DFT results

r2SCAN molecular dynamics run on GaN(10-10) with one F on each top Ga and one H on each top N, recoil ejection of F from the surface, kick along the outward normal to the F atom, which has 1 F-Ga bond to the surface and is outermost, 0.99 nm² cell at 0 K (remark: not checked against measurements; from the kinematics of one elastic head-on hit from behind, so not a sputtering threshold) finished: E_min for He ions to deliver the threshold recoil = 10.3 eV, E_min for Ne ions to deliver the threshold recoil = 5.93 eV, E_min for Ar ions to deliver the threshold recoil = 6.78 eV, E_min for Kr ions to deliver the threshold recoil = 9.84 eV, E_min for Xe ions to deliver the threshold recoil = 13.4 eV, threshold incident electron energy E_th for knock-on ejection = 49.0 keV
HSE06 run on a C vacancy near the interface of SiO2 on 4H-SiC(1-100), 3.7 Å into the 4H-SiC from interface 1, at a site bonded to 4 Si (remark: one site in one model) finished: M_tot (spin) for charge state -1 = 1 μ_B, shortest Si–Si internuclear distance across the vacancy with defect charge q = -1 = 2.64 Å, Hirshfeld spin on the main spin-bearing atom, Si, q = -1 = 0.18 μ_B
r2SCAN + transition-state theory run on amorphous gallium tin zinc oxide (Ga:Sn:Zn = 1:2:4 in atomic ratio) with interstitial hydrogen, mean over sites (remark: a learned potential made the glass; not checked against measurements) finished: order of magnitude (log10) of the per-second rate of the lowest-barrier H hop among the metals at 100 °C, charge state -1 = 3.5, order of magnitude (log10) of the per-second rate of the lowest-barrier H hop among the metals at 250 °C, charge state -1 = 6.3, order of magnitude (log10) of the per-second rate of the lowest-barrier H hop among the metals at 400 °C, charge state -1 = 7.9
optB88-vdW//rev-vdW-DF2 run on reaction of gaseous TiBr4 with 3 SiH3N(CH3)2(g) to give solid TiSi, 3 HN(CH3)2(g), 2 SiBr2(g) and 3 H2(g) (remark: this method missed its lab check, putting depositions too far uphill) finished: ΔE_rxn (electronic) = 3.94 eV, thermodynamic driving force as ΔG of reaction at 200 °C, each gas at 1 bar = 1.52 eV, thermodynamic driving force as ΔG of reaction at 300 °C, each gas at 1 bar = 1.02 eV, thermodynamic driving force as ΔG of reaction at 400 °C, each gas at 1 bar = 0.52 eV
r2SCAN run on GaAs, Rh dopant on a Ga site, in its lowest form at each charge (remark: the spin is unsure) finished: (0/-) level relative to the valence band maximum = 0.56 eV, d(E_T − E_V)/dp, 0/-1 level = 10 meV/GPa, pressure coefficient of E_C − ε(0/-1) = 100 meV/GPa
transition-state theory on HSE06-D3(BJ)//r2SCAN+rVV10 run on hydrogen-terminated germanium (111) with one Ge-H bond per top-layer atom, etch step (*Ge)GeHCl2 → *GeCl + GeHCl(g) (GeHCl leaving), 1.25 nm² cell (remark: r2SCAN+rVV10 missed its lab check on barriers; a lower path may exist; the products lie above the transition state; the saddle may be that of another motion; this method's largest rise lies between other states) finished: log10(k/s⁻¹) for barrier crossing at 25 °C = -9.3, log10(k/s⁻¹) for barrier crossing at 250 °C = 0.7, log10(k/s⁻¹) for barrier crossing at 600 °C = 6.0
r2SCAN run on a-InZnO (In:Zn = 1:2), O atom (bonded to 2 In and 2 Zn; 2.85 Å from the defect) at interstitial H (charge -1; as H on metal; nearest metals In at 1.9 Å, Zn at 2.0 Å, In at 2.2 Å, In at 3.2 Å and In at 3.2 Å) (remark: not checked against measurements; a learned potential made the glass; usually not the lowest form at this charge; without the cell's charged background, about 0.2 eV higher per unit of positive charge; with the core hole its sign may differ) finished: initial-state oxygen 1s core-electron binding energy minus its mean value in the film without defects = -0.07 eV, initial-state chemical shift of the O 1s XPS binding energy from the same atom's defect-free value = 0.07 eV
r2SCAN ΔSCF on r2SCAN+rVV10 geometries run on hydroxylated monoclinic HfO2(001), with 7.6 bridging OH per nm², O atom (bonded to C, and to Hf of the surface) of intact adsorbed HCOOH, coverage 0.95 per nm² (remark: not checked against measurements; at best metastable, as a reacted form is lower) finished: chemical shift ΔE_b of the oxygen 1s binding energy relative to oxygen bonded to carbon in HCOOH vapour = -0.68 eV, O 1s binding-energy shift excluding final-state relaxation, relative to O bound to C in gaseous HCOOH = 1.06 eV, O 1s BE shift due to final-state effects, referenced to O bound to C in HCOOH vapor = -1.74 eV
optB88-vdW//rev-vdW-DF2 run on splitting of surface-bound SiCl3F into surface-bound SiCl3 and one fluorine adatom on the nickel/silicon-terminated (010) face of NiSi (b the shortest axis, c the longest) (remark: the same calculation in rev-vdW-DF2 missed its lab check; only an estimate, as no saddle converged) finished: energy barrier for the surface reaction from the adsorbed initial state = 0.41 eV, apparent activation energy relative to the gas-phase reactant = -0.07 eV
r2SCAN+rVV10//rev-vdW-DF2 run on reaction Al(acac)Cl* → Al(acac)* + Cl* on Al/Cu-terminated θ-CuAl2(101), acac: acetylacetonate (remark: the same calculation in rev-vdW-DF2 missed its lab check; the top lies below the separated reactants or products) finished: energy barrier for the surface reaction from the adsorbed initial state = 0.50 eV
r2SCAN ΔSCF on r2SCAN+rVV10 geometries run on α-cristobalite SiO2(101) with 4.9 single silanols per nm², Hf atom (in C6H16HfN2O; bonded to O and 2 N, and to 2 O of the surface) of the adsorbed product of the step O-Hf(NEtMe)3* + O → O-HfO(NEtMe)2* + NEtMe (earlier: Hf(NEtMe)4 binds at O-H and loses NEtMe as HNEtMe), coverage 0.61 per nm² (remark: its lab check passed, but had no case like this; its calibration, in a metal, may not carry over; the product may have lower forms; less sure for a transition metal in a compound) finished: Hf 4f7/2 BE (vs. E_vac of the adsorbate-free surface, one-point calibration to experiment) = 21.42 eV
r2SCAN-D4/SMD//B3LYP-D4 run on cleavage of Ge-O in Ge(OH)3-OGe(OH)3 by HOOC-COOH in water, Ge(OH)3-OGe(OH)3 being a cluster model of GeO2, 3 further explicit waters, etchant at 1 mol/L, associative path (remark: this method missed its lab check) finished: TS4 Gibbs energy ΔG referenced to the separate reactants at 25 °C (transfer of hydrogen) = 0.6 kJ mol⁻¹, ΔG for forming the fourth intermediate, an adduct, from the isolated reactants at 25 °C = -1.0 kJ mol⁻¹, free energy ΔG of the fifth activated complex (2 hydrogen transfers) relative to the separate reactants at 25 °C = 12.2 kJ mol⁻¹, relative Gibbs energy of intermediate 5 (adduct, 25 °C, separated reactants = 0) = 8.2 kJ mol⁻¹, free energy of the product complex with respect to the isolated reactants at 25 °C = -4.1 kJ mol⁻¹